DFT results

GGA-PBEsol run on orthorhombic Ti-Nb-Mn compound Ti₃NbMn₄ (#47), Mn-site Cd (next to 4 Nb and 4 Ti), x_Cd = 12.5% finished: lattice parameter a = 3.016 angstrom, lattice constant b = 4.392 angstrom, lattice constant c = 8.239 angstrom, mean distance between the dopant and its 8 nearest neighbours = 2.687 angstrom, per-atom volume change ΔV/V_0 = 4.983 %
PET-OMat-S (machine-learned potential) run on orthorhombic Pd-In compound Pd₃In (#59) finished: incompressibility = 140 GPa
r²SCAN run on cubic Ti₄Nb₄Mo₄Co₃Cu (#215) (remark: doubtful: it includes the strain energy of another functional's geometry) finished: mixing energy relative to TiNbMoCo and TiNbMoCu in the F4̄3m structure = 12.85 meV per atom
r²SCAN run on monoclinic ScAgSn₂Se₄ (scandium silver tin selenide) (#10) finished: lattice parameter a = 7.091 angstrom, lattice constant b = 4.075 angstrom, lattice constant c = 7.189 angstrom
r²SCAN run on YbCuSb₂ (ytterbium copper antimonide), (100)-oriented film, ~13 Å thick, outermost Yb replaced by Y finished: DOS near E_F (about ±0.2 eV) = 0.700 states/eV per atom
GGA-PBEsol run on YbAl3, (311) film, about 8 Å thick, with Pb for the outermost Al finished: mean nearest-neighbour distance = 2.871 angstrom, distance between the outermost atomic planes = 7.108 angstrom, distance from a substituted site to the nearest host atom in the film = 2.852 angstrom
GGA-PBEsol run on wurtzite CdSe (P63mc), C substituting for Se, 1 in 18 (remark: doubtful) finished: substitutional energy = 6.14 eV
r²SCAN run on rhombohedral Zn-Al compound Zn₄Al (#166) finished: DOS near E_F (about ±0.2 eV) = 0.269 states/eV per atom
GGA-PBEsol run on trigonal Ti-Ta-W compound TiTaW (#156), (112̄0) surface plane, 9.0 Å slab finished: E_vac − E_F = 4.74 eV
MACE-MPA-0 (machine-learned potential) run on Y10Ga3As3 (P-62m), neutral Ga-on-Y antisite (8-fold site), 32-atom cell, from the pure elements finished: ΔE_f = 0.71 eV
r²SCAN run on tetragonal Pt-Ni-Ga compound Pt₂NiGa (#123) finished: lattice parameter a = 3.890 angstrom, lattice constant c = 3.617 angstrom
rev-vdW-DF2 run on cubic Hf-Ru-Co-Al compound HfRuCoAl (#216), Al-site Sn, 1/8 substitution finished: DOS near E_F (about ±0.4 eV) = 0.388 states/eV per atom
PBEsol+D3(BJ) run on trigonal Se (#152) finished: calculated widest gap in the density of states around E_F = 0.410 eV, calculated energy separation between the highest filled and lowest empty states = 0.410 eV; vs expt.: band gap = 1.8 eV (0 K)
HSE06+D3(BJ) run on AsOF (P21), Se substituting for O, 8.33% Se finished: calculated widest gap in the density of states around E_F = 4.638 eV, calculated energy separation between the highest filled and lowest empty states = 4.638 eV
GGA-PBEsol run on tetragonal Mg-Au compound Mg₅Au₃ (#140) finished: wavenumber of the lowest-lying optical phonon at the Brillouin zone centre (negative if imaginary) = 38.43 1/cm
r²SCAN run on monoclinic Pb₇Se₄Te₃ (#8), neutral Se antisite on the Pb site (site 2 of 7), supercell of 42 atoms finished: total magnetic moment per cell = 2 μ_B, highest spin moment of any atom = 0.616 μ_B